tetragonal ZrO2 (P42/nmc), -1% biaxial strain relative to the polar phase's (011) plane, lowest-energy orientation for this phase
functional: r2SCAN+rVV10
Z*(Zr), mean: 5.45 e
Z*(O), mean: -2.72 e

tetragonal (P42/nmc) ZrO2 with N on 3.12% of the anion sites and F on 3.12% of the anion sites, variable-cell relaxation to zero stress, Zr32O60N2F2 supercell
functional: r2SCAN+rVV10
Z*(Zr), mean: 5.40 e
Z*(O), mean: -2.71 e
Z*(N), mean: -3.36 e
Z*(F), mean: -1.66 e